Calculated properties

## HCl on hydroxylated α-Al₂O₃(0001) (5.1 terminal OH, 5.1 bridging OH per nm²), intact molecule, surface coverage 0.73 nm^-2
ωB97M-V//r2SCAN+rVV10 results
remark: not checked against measurements; at best metastable, as a reacted form is lower in r2SCAN+rVV10
E_slab+ads − E_slab − E_ads,free: -0.22 eV

## atomic F adsorbed on α-cristobalite SiO2(101) with 4.9 NH2 per nm², surface coverage 0.61 /nm²
HSE06-D3//r2SCAN+rVV10 results
remark: not checked against measurements; the surface is metastable, as it has a lower form; at best metastable, as a reacted form is lower in r2SCAN+rVV10
E_slab+ads − E_slab − E_ads,free: -1.43 eV
adsorption energy relative to ½ F₂: -0.66 eV

## SiHMe3 adsorbed on bare Si0.5Ge0.5(100), with buckled dimers (p(2×2)), intact molecule, surface coverage 0.82 nm^-2
rev-vdW-DF2//r2SCAN+rVV10 results
remark: the same calculation in r2SCAN+rVV10 missed its lab check; one random arrangement of the alloy
E_slab+ads − E_slab − E_ads,free: -0.76 eV

## Ta(NMe2)5 adsorbed on Si(100)-(2×1), with one Cl on each dimer atom, intact molecule, surface coverage 0.85 nm^-2
r2SCAN+rVV10 results
remark: not checked against measurements; the gap nearly closes, so it's sensitive to the cell and method
E_slab+ads − E_slab − E_ads,free: -0.71 eV

## HF on F-precovered Mo(110) (10.7 F/nm²), surface cell area 1.12 nm²
rev-vdW-DF2 results
remark: this method missed its lab check on clean surfaces; an adsorbed state may be short-lived; the layer has a lower arrangement that the search missed
chemisorption or physisorption energy (negative if bound): -0.50 eV
coverage-induced change in adsorption energy from the clean surface (positive if weaker): -0.18 eV

## H2 adsorbed on Ge(100)-(2×1), with one Cl on each dimer atom, coverage 0.78 per nm², intact
rev-vdW-DF2//r2SCAN+rVV10 results
remark: not checked against measurements
E_slab+ads − E_slab − E_ads,free: -0.04 eV

## H₂O/m-ZrO₂(-111) adsorption system, fluorinated surface with 18.0 fluorine atoms/nm², intact molecule, surface coverage 0.75 nm^-2
r2SCAN+rVV10 results
remark: not checked against measurements; the surface is metastable, as it has a lower form; a bond of the surface opens
E_slab+ads − E_slab − E_ads,free: -1.11 eV

## pyridine adsorbed on β-Si3N4(0001) with 6.0 NH2 and 6.0 NH per nm², intact molecule, surface coverage 0.67 nm^-2
RPA@PBEsol//r2SCAN+rVV10 results
remark: not checked against measurements
E_slab+ads − E_slab − E_ads,free: -0.31 eV

## C2H2 adsorbed on Al/Ni-terminated NiAl(110)
rev-vdW-DF2 results
remark: this method missed its lab check
chemisorption or physisorption energy (negative if bound): -2.15 eV
formation energy w.r.t. CH₄(g) + H₂(g): 2.35 eV

## CH2NCCH adsorbed on Ni/Si-terminated NiSi(111)
RPBE//rev-vdW-DF2 results
remark: the same calculation in rev-vdW-DF2 missed its lab check
chemisorption or physisorption energy (negative if bound): -2.56 eV
formation energy E_f with respect to gaseous CH₄, NH₃ and H₂: 4.91 eV

## HfCl₄ on bare h-La₂O₃(0001), intact molecule, surface coverage 0.83 nm^-2
r2SCAN+rVV10 results
remark: not checked against measurements
E_slab+ads − E_slab − E_ads,free: -2.90 eV

## Si(nPr)(OMe)3 adsorbed on TiN(111), with a full layer of O in the places of the next N, and H on one O in three, coverage 0.62 per nm², intact
r2SCAN+rVV10 results
remark: not checked against measurements; an idealized termination
E_slab+ads − E_slab − E_ads,free: -1.21 eV